Computed values

When the (101) surface of MnFeAl4 (P4/mmm) (5.6 Å film) is calculated with HSE06, the theoretical E_gap is 0.00 eV.
When TiPo (P6_3/mmc, No. 194) is calculated with r2SCAN+D3(BJ)+SOC, the theoretical E_gap is 0.00 eV.
We ran TM on the (100) surface of NaCa3Bi2H (Immm) (11.5 Å film) and found that its theoretical E_gap is 0.00 eV.
We ran r2SCAN+rVV10 on the (110) surface of Sc4FeGa3 (P4/mmm) (4.5 Å film) and found that its theoretical E_gap is 0.00 eV.
We ran vdW-DF-C09 on the (001) surface of Y6Rh5Ga (Immm) (7.2 Å film) and found that its theoretical E_gap is 0.00 eV.
When a (110) slab of Cs2RbScF6 (~13 Å thick, indexed on the ordered crystal's axes) is calculated with HISS+SOC, the theoretical E_gap is 8.28 eV.
When the Sr2TeBr2 (11-20) surface (P-3m1, No. 164) (4.7-Å-thick slab) is calculated with r²SCAN, the theoretical E_gap is 3.45 eV.
When ordered CoSeBr0.25Cl0.75 (P1, No. 1) is calculated with HSE06, the theoretical E_gap is 2.09 eV.
We ran HSE06 on SnS (Cmc2_1, No. 36) and found that its theoretical E_gap is 1.40 eV. Experiment gives SnS (phase not stated) a band gap of 1.11 eV (77 K, optical absorption).
When Cd2SnSe3S (P1, No. 1) is calculated with HSE06, the theoretical E_gap is 1.83 eV.
We ran LDA on MnZn (Pm-3m) and found that its theoretical E_gap is 0.00 eV.
When Ac2Cu2O5 (C2/m, No. 12) is calculated with HISS, the theoretical E_gap is 0.00 eV.
We ran HSE06 on the (110) surface of Ca5Au4Ge (P4/mmm) (5.0 Å film) and found that its theoretical E_gap is 0.00 eV.
When the Pd2Au6Al (100) surface (C2/m, No. 12) (14.1-Å-thick slab) is calculated with HSE06, the theoretical E_gap is 0.00 eV.
We ran HISS on Cu2Sn3Pb (Pn-3m, No. 224) and found that its theoretical E_gap is 0.00 eV.
When the Co2NiB (110) surface (I-4, No. 82) (11.8-Å-thick slab) is calculated with HISS, the theoretical E_gap is 0.00 eV.